First-principles data

| Formula | Symmetry | Case | Functional | Remark | Result |
|---|---|---|---|---|---|
| 4H-SiC | - | pair made of the silicon vacancy and the carbon vacancy, 4H polytype, charge -3, spin 1/2, on the hexagonal site of C and the quasi-cubic site of Si, about Cs symmetry, nucleus: Si with 4 C at 1.87 to 1.89 Å, 3.03 Å from the atom with the most spin | PBEsol on HSE06 geometries | - | spin-up minus spin-down electron count in the atom's Voronoi cell 0.018 electrons |
| beta-Si₃N₄ | P6₃/m, hexagonal | pair made of the nitrogen vacancy and phosphorus substituting for silicon, charge -3, spin 1/2, on the N site with 3 Si at a mean 1.74 Å, about Cs symmetry, nucleus: Si with 3 N at 1.75 to 1.77 Å and 1 P at 2.16 Å, 2.16 Å from the atom with the most spin, mean of 2 alike | DD-PBE0 on HSE06 geometries | its atoms moved far from the named sites | spin-up minus spin-down electron count in the atom's Voronoi cell 0.045 electrons |
| wurtzite GaN | P63mc | interstitial Ni, charge +1, spin 1/2, about Cs symmetry, nucleus: Ga with 4 N at 1.90 to 2.04 Å and 1 Ni at 2.38 Å, 2.38 Å from the atom with the most spin | r²SCAN on HSE06 geometries | - | spin-up minus spin-down electron count in the atom's Voronoi cell 0.001 electrons |
| 3C-GaP | - | gallium vacancy, charge -1, spin 1, about C3v symmetry, nucleus: P with 3 Ga at 2.34 to 2.36 Å, with the most spin, mean of 3 alike | PBEsol on HSE06 geometries | - | spin-up minus spin-down electron count in the atom's Voronoi cell 0.356 electrons |
| baddeleyite (ZrO₂) | - | iron substituting for zirconium, charge +2, spin 3, about C1 symmetry, nucleus: Fe with 6 O at 1.80 to 2.21 Å, part of the defect and with the most spin | DD-PBE0 on HSE06 geometries | - | spin-up minus spin-down electron count in the atom's Voronoi cell 3.538 electrons |
| HfZrO₄ | Pc, monoclinic | gallium substituting for hafnium, polar orthorhombic phase, Hf and Zr in alternate (001) planes, charge +1, spin 1, about C1 symmetry, nucleus: Hf with 7 O at 2.02 to 2.23 Å, 3.76 Å from the atom with the most spin | HSE06 | a lower, rearranged state exists | spin-up minus spin-down electron count in the atom's Voronoi cell -0.018 electrons; s contribution to the site's PAW-sphere spin magnetisation -0.001 electrons; net p-electron spin within the atom's projector augmented-wave sphere -0.001 electrons; integrated d spin density inside the atomic PAW sphere -0.017 electrons |
| zinc-blende GaAs | F4̄3m, cubic | chlorine substituting for arsenic, charge +1, spin 1/2, about C3v symmetry, nucleus: Ga with 4 As at 2.45 Å, 4.0 Å from the atom with the most spin, mean of 3 alike | PBEsol on HSE06 geometries | this charge is never the stable one | spin-up minus spin-down electron count in the atom's Voronoi cell 0.025 electrons |
| diamond cubic Si | Fd-3m | Ag on Si's site, charge 0, spin 1/2, about Cs symmetry, nucleus: Si with 3 Si at 2.33 to 2.35 Å and 1 Ag at 2.47 Å, with the most spin, mean of 2 alike | HSE06 | not the lowest state that a search found; not HSE06's ground state; may be spin-contaminated; sensitive to the k-mesh | spin-up minus spin-down electron count in the atom's Voronoi cell 0.255 electrons; s contribution to the site's PAW-sphere spin magnetisation 0.015 electrons; net p-electron spin within the atom's projector augmented-wave sphere 0.099 electrons; integrated d spin density inside the atomic PAW sphere 0.001 electrons |
| baddeleyite-type HfO₂ | - | lanthanum substituting for hafnium, charge +1, spin 1, about C1 symmetry, nucleus: Hf with 7 O at 2.02 to 2.45 Å, 2.05 Å from the atom with the most spin | PBEsol on HSE06 geometries | a lower, rearranged state exists | spin-up minus spin-down electron count in the atom's Voronoi cell -0.009 electrons |
| alpha-quartz SiO₂ | P3₂21, trigonal | pair made of phosphorus substituting for silicon and fluorine substituting for oxygen, charge -1, spin 1/2, about C1 symmetry, nucleus: F with 1 Si at 1.69 Å, part of the defect, 2.64 Å from the atom with the most spin | PBEsol on HSE06 geometries | this charge is never the stable one | spin-up minus spin-down electron count in the atom's Voronoi cell 0.044 electrons |
| HfSiO₄ | I4₁/amd, tetragonal | hafnium vacancy, charge -3, spin 1/2, about Cs symmetry, nucleus: Hf with 8 O at 2.11 to 2.26 Å, 4.56 Å from the atom with the most spin | HSE06 | this charge is never the stable one | spin-up minus spin-down electron count in the atom's Voronoi cell -0.001 electrons; integrated d spin density inside the atomic PAW sphere -0.001 electrons |
| Si₂N₂O | Cmc2₁, orthorhombic | copper substituting for silicon, charge 0, spin 3/2, about C1 symmetry, nucleus: Si with 1 O at 1.61 Å and 3 N at 1.71 to 1.77 Å, 3.16 Å from the atom with the most spin | HSE06 | - | spin-up minus spin-down electron count in the atom's Voronoi cell 0.004 electrons; s contribution to the site's PAW-sphere spin magnetisation -0.003 electrons; net p-electron spin within the atom's projector augmented-wave sphere -0.007 electrons; integrated d spin density inside the atomic PAW sphere 0.006 electrons |
| rutile SnO₂ | P4₂/mnm, tetragonal | magnesium substituting for tin, charge 0, spin 1, about C2v symmetry, nucleus: Sn with 6 O at 2.01 to 2.15 Å, 2.15 Å from the atom with the most spin, mean of 2 alike | HSE06 | - | spin-up minus spin-down electron count in the atom's Voronoi cell -0.006 electrons; s contribution to the site's PAW-sphere spin magnetisation -0.004 electrons; net p-electron spin within the atom's projector augmented-wave sphere -0.007 electrons; integrated d spin density inside the atomic PAW sphere -0.002 electrons; atomic f spin population ρf (PAW sphere) 0.001 electrons |
| zinc-blende InP | F-43m | O on P's site, charge 0, spin 1/2, about Td symmetry, nucleus: P with 4 In at 2.56 Å, 10.22 Å from the atom with the most spin, mean of 4 alike | r²SCAN on HSE06 geometries | - | spin-up minus spin-down electron count in the atom's Voronoi cell 0.001 electrons |
| zinc-blende SiGe | F4̄3m, cubic | pair made of an oxygen interstitial defect and a hydrogen interstitial defect, an ordered alloy, charge 0, spin 1/2, about Cs symmetry, nucleus: O with 1 Si at 1.63 Å and 1 Ge at 1.85 Å, part of the defect, 2.6 Å from the atom with the most spin | r²SCAN on HSE06 geometries | this charge is never the stable one | spin-up minus spin-down electron count in the atom's Voronoi cell 0.046 electrons |
| InGaZnO4 | P2/m | Sn on Ga's site next to interstitial F, Ga and Zn ordered in rows, charge +1, spin 1/2, about Cs symmetry, nucleus: Sn with 5 O at 2.01 to 2.11 Å and 1 F at 2.07 Å, part of the defect, 4.28 Å from the atom with the most spin | DD-PBE0 on HSE06 geometries | - | spin-up minus spin-down electron count in the atom's Voronoi cell 0.000 electrons |